First-principles data

* H<sub>2</sub>(a) → 2 H(a) over Rh(211): harmonic transition-state theory on optB88-vdW//rev-vdW-DF2 (remark: the same calculation in rev-vdW-DF2 missed its lab check on barriers; it probably has a faster way to split) log10 of the forward rate constant in s⁻¹ at 200 °C 13.0, log10 of the forward rate constant in s⁻¹ at 300 °C 13.1, log10 of the forward rate constant in s⁻¹ at 400 °C 13.1, log10 of the reverse rate coefficient in s⁻¹ per surface site at 300 °C, for unit coverages of the reacting species 8.9, log10 of the reactive sticking coefficient at 300 °C 0.0
* first activated complex formed when an aqueous OH⁻ ion breaks the silicon–germanium bond of the SiGe model compound Si(GeH<sub>3</sub>)<sub>2</sub>F-GeH<sub>3</sub>, 3 further explicit waters, etchant at 1 mol/L, associative path; at this point: Si-O forms and 2 H transfers: ωB97M-V/SMD//B3LYP-D4 Wiberg bond index of the Si–Ge bond to the leaving group 0.96, IAO charge on the central Si atom 0.66 e, IAO-derived partial atomic charge on the Ge being displaced 0.22 e, Si-O WBO (bond being formed) 0.13
* a-Ga-Zn-O (cation ratio Ga:Zn = 1:2), H atom (neighbours Ga at 1.65 Å (which has 3 O), Zn at 1.95 Å (3 O), Zn at 2.25 Å (3 O); nearest O at 2.75 and 2.83 Å) at an O vacancy holding one H (charge 0; as H on metal; the missing O was bonded to 1 Ga and 3 Zn; nearest metals Ga at 1.8 Å, Zn at 2.1 Å, Zn at 2.2 Å, Zn at 3.0 Å and Ga at 3.3 Å): HSE06 on r²SCAN geometries (remark: not checked against measurements; a learned potential made the glass; this form is never the stable one in HSE06) A<sub>iso</sub>(¹H) 11.9 MHz, weakest principal hyperfine coupling to the hydrogen-1 nucleus 8.4 MHz, ¹H hyperfine coupling tensor principal component (intermediate in magnitude) 8.5 MHz, largest-magnitude principal value of the ¹H hyperfine tensor 18.8 MHz
* non-crystalline silicon oxycarbide containing 9 atom % C but no H (simulation cell Si<sub>42</sub>C<sub>10</sub>O<sub>64</sub>), reaction Si-C + H2O → Si-OH + H-C of one molecule with one Si-C bond, at one 1.87 Å bond picked as typical, with the attacked Si bonded to 2 O and 2 C, and the leaving C to 4 Si at angles of 101°, 105° and 127° to the bond: PBE0-D3(BJ) on r²SCAN+rVV10 geometries (remark: the glass is a bond-switching model) theoretical HOMO–LUMO gap at Γ of the initial molecule-free cell 6.84 eV, theoretical E<sub>g</sub> (supercell, Γ, pre-reaction complex) 6.84 eV, theoretical E<sub>g</sub>(Γ) at the transition state 6.52 eV, theoretical HOMO–LUMO gap of the product cell at Γ 6.89 eV
* monoclinic HfO2 in P21/c, F on O's site next to interstitial H, charge -1, spin 1/2, on the O site with 3 Hf at a mean 2.08 Å, about C1 symmetry, nucleus: O with 4 Hf at 2.12 to 2.28 Å, 2.12 Å from the atom with the most spin: DD-PBE0 on HSE06 geometries (remark: this charge is never the stable one) Fermi contact hyperfine coupling a<sub>iso</sub> of ¹⁷O -4.90 MHz, axial component of the ¹⁷O hyperfine tensor, (A∥ − A<sub>iso</sub>)/2 -5.76 MHz, electric quadrupole interaction constant eQV_zz/h of O-17 0.49 MHz, site spin magnetisation (Voronoi-cell integration) 0.082 electrons
* clean InP(001) with the (2×4) mixed-dimer reconstruction, neutral Be atom on In's site, 2.77 nm² cell: r²SCAN+rVV10 Bader charge of the Be atom (in the top atomic layer) 1.28 e, Bader charge of the Be atom (in the second atomic layer (a fourfold site next to two cations)) 1.45 e, Bader charge of the Be atom (in the second atomic layer (a threefold site next to one cation)) 1.51 e, Bader charge of the Be atom (in the fourth atomic layer) 1.61 e, Bader charge of the Be atom (in the sixth atomic layer) 1.61 e
* bare Si(100) p(2×2) surface with tilted dimers, surface Si atom (bonded to 3 Si, and to Br of the adsorbate; 0.2 Å below the adsorbate-free surface's top heavy atom) beside reacted TiBr4 (split into Br3Ti (on Si) and Br (on Si)), coverage 0.85 per nm²: PBEsol ΔSCF on r²SCAN+rVV10 geometries (remark: its lab check passed, but had no case like this; other products may be lower) Si 2p3/2 binding energy (referenced to the vacuum level of the adsorbate-free surface, calibrated to one measured line) 104.85 eV, XPS chemical shift of Si 2p3/2 from the substrate component 0.51 eV
* gas-phase reaction Ni(Me-amd)2 → Ni(Me-amd)(CH3) + CH3NCNCH3, Me-amd: N,N'-dimethylacetamidinate: optB88-vdW//PBE0-D3(BJ) (remark: the same calculation in ωB97M-V missed its lab check on main-group barriers; the saddle lies below the separated products; a bond opens before this saddle, over an unknown barrier; the products need a change of spin) transition-state enthalpy relative to reactants at 298 K, one step 185.2 kJ/mol
* a-In-Zn-O (cation ratio In:Zn = 2:1), O atom (bonded to 3 In and 1 Zn; 3.44 Å from the defect) at interstitial H (charge -1; as a hydroxyl; nearest metals Zn at 2.6 Å, In at 2.7 Å, In at 2.8 Å, Zn at 2.9 Å and In at 3.1 Å): HSE06 on r²SCAN geometries (remark: such values missed their lab check; a learned potential made the glass; it may ionize in a larger cell; metals trap two of the electrons, and in HSE06 such forms are almost never as stable as charge +1) ¹⁷O QCC (C_Q) 1.55 MHz
* dissociation of an isolated GeHF<sub>2</sub> molecule into GeF<sub>2</sub> and H⁻ upon capture of a free electron: r²SCAN-D4//ωB97X-D3(BJ) (remark: not checked against measurements) minimum energy thermochemically required for the reaction at 0 K 0.47 eV
* InGaZnO<sub>4</sub> in the amorphous state, Zn atom (neighbours O at 1.98, 1.99 and 2.00 Å; H at 1.60 Å; nearest metal Zn at 2.75 Å; 1.6 Å from the defect) at an O vacancy holding one H (charge -1; as H on metal; the missing O was bonded to 1 Ga and 3 Zn; nearest metals Zn at 1.8 Å, Zn at 1.9 Å, Zn at 2.0 Å, Ga at 3.0 Å and In at 3.3 Å): r2SCAN (remark: such values missed their lab check; a learned potential made the glass; it may ionize in a larger cell; metals trap two of the electrons, and in HSE06 such forms are almost never as stable as charge +1) zinc-67 quadrupolar coupling C_Q -18.8 MHz, η<sub>Q</sub> 0.39
* Ga-doped, O-deficient tetragonal Hf<sub>0.5</sub>Zr<sub>0.5</sub>O<sub>2</sub> (P42/nmc) with Ga on 6.25% of cation sites and compensating vacancies on 1.56% of O sites, clamped to the polar phase's (111) plane at -2% biaxial strain, in its own lowest orientation, one quasi-random Hf15Zr15Ga2O63 cell: LDA (remark: the same calculation in r2SCAN+rVV10 missed its lab check; the tetragonal cell is distorted, and is tetragonal only on average; the cell is held, and may deform if free) direction-averaged clamped-strain static permittivity 34.7, static ε^S<sub>33</sub> in the film frame, fourfold axis at ~55° to the film normal 44.2, lowest principal static dielectric constant at constant strain 19.7, intermediate principal static κ at fixed strain 33.1, largest eigenvalue of the static dielectric tensor at fixed strain 51.3
* H<sub>2</sub>O<sub>2</sub> + SiF<sub>2</sub>(OH)(OSiH<sub>3</sub>) reaction yielding SiF<sub>2</sub>(OH)(OOH) + SiH<sub>3</sub>(OH) in water, undissociated molecules at 1 mol/L in pure water, no explicit solvent: ωB97M-V/SMD//B3LYP-D4 (remark: checked against only a few measurements) ΔG of reaction (25 °C) 36.4 kJ/mol, E<sub>el</sub>(products) − E<sub>el</sub>(reactants) 40.2 kJ/mol
* unsupported (010) nanosheet comprising 2 cationic layers of orthorhombic Pca21-Hf<sub>0.5</sub>Zr<sub>0.5</sub>O<sub>2</sub>, polar axis c, Hf and Zr in alternate planes, in-plane lattice relaxed, with areas as cut, bare: r²SCAN+rVV10 (remark: not checked against measurements; the film left that phase as it relaxed, and what it became depends on the search) cation-plane spacing d(1–2), numbered from the outermost plane, mean of top and bottom 2.102 angstrom
* amorphous HfF4, reaction Hf* + 4 F* + 4 Al(CH3)3(g) → Hf vacancy + Hf(CH3)4(g) + 4 AlF(CH3)2(g) at a top Hf atom (originally bonded to 6 F), 1.39 nm² cell: ωB97M-V//r²SCAN+rVV10 (remark: r2SCAN+rVV10 missed its lab check on which materials etch; one site of one small amorphous model) overall reaction energy per atom removed 4.17 eV
* polar orthorhombic (Pca21) ZrO2 with B on 6.25% of the cation sites and compensating vacancies on 1.56% of the O sites, stress-free, one quasi-random Zr30B2O63 cell, single domain, axis 1 the long one and 3 along the polarization as counted from fluorite: HSE06 (remark: not checked against measurements) stiffness coefficient C44 74 GPa, stiffness coefficient C55 71 GPa, stiffness coefficient C66 104 GPa